DFT results

[LAK] HfTe4 (space group P4/mcc): mean density of states in a window of roughly ±0.2 eV centred on EF = 0.140 states/eV per atom
[optPBE-vdW] HfZrSn2As2 (space group P4mm): mean density of states in a window of roughly ±0.2 eV centred on EF = 0.469 states/eV per atom
[DFT (LDA)] BaMg2Au (space group R3m): mean density of states in a window of roughly ±0.2 eV centred on EF = 0.629 states/eV per atom, average vF = 5.058 10⁵ m/s
[TM] CdPbAsSb (space group Cc): mean density of states in a window of roughly ±0.2 eV centred on EF = 0.081 states/eV per atom
[SCAN] Ga2Se2Te (space group R-3m), biaxially strained by -0.5% in the (0001) plane: mean density of states in a window of roughly ±0.2 eV centred on EF = 0.259 states/eV per atom
[WC] SrMgZnGa2 (space group I-4m2), P = 1 GPa: mean density of states in a window of roughly ±0.2 eV centred on EF = 0.423 states/eV per atom
[DFT (LDA)] CaGaSiN (space group P4/nmm): mean density of states in a window of roughly ±0.2 eV centred on EF = 0.172 states/eV per atom
[SOGGA] Rh3Al5 (space group Cmm2): mean density of states in a window of roughly ±0.2 eV centred on EF = 0.429 states/eV per atom
[DFT-PBEsol] Ti4NiPd (space group Cmmm): mean density of states in a window of roughly ±0.2 eV centred on EF = 0.668 states/eV per atom, GH = 66.65 GPa, isotropic Young's modulus in the Voigt–Reuss–Hill (VRH) scheme = 174.9 GPa, Poisson's ratio (Voigt–Reuss–Hill average) = 0.312, longitudinal sound velocity vl (polycrystalline) = 6.063 km s⁻¹, polycrystalline shear wave velocity = 3.170 km s⁻¹
[optB88-vdW] Mg2Y (space group I4/mmm): mean density of states in a window of roughly ±0.2 eV centred on EF = 0.913 states/eV per atom, average vF = 4.241 10⁵ m/s, GH = 22.93 GPa, isotropic Young's modulus in the Voigt–Reuss–Hill (VRH) scheme = 56.88 GPa, c11 = 61.39 GPa, c12 = 19.90 GPa
[MS0] Ti3TaN (space group Pm-3m), keeping the Hf3TaN lattice: mean density of states in a window of roughly ±0.2 eV centred on EF = 0.641 states/eV per atom
[optB88-vdW] TiSnS2Se2 (space group Pm): mean density of states in a window of roughly ±0.2 eV centred on EF = 0.251 states/eV per atom
[DFT-HSE06] Sr2Au2GeSi (space group P4mm), keeping the Sr2Rh2GeSi lattice: mean density of states in a window of roughly ±0.2 eV centred on EF = 0.347 states/eV per atom
[DFT-HSE06] La2PdSn3 (space group Cm): mean density of states in a window of roughly ±0.2 eV centred on EF = 0.449 states/eV per atom
[PBEsol+SOC] Mo3Co2Ni (space group P-6m2), keeping the Mo3Ru2Ni lattice: mean density of states in a window of roughly ±0.2 eV centred on EF = 1.099 states/eV per atom, maximum site-projected spin moment = 0.753 μ_B, magnitude of the largest atomic orbital magnetic moment = 0.063 μ_B
[DFT-HSE06] CuO (space group P42/mmc): mean density of states in a window of roughly ±0.2 eV centred on EF = 0.366 states/eV per atom, average vF = 4.148 10⁵ m/s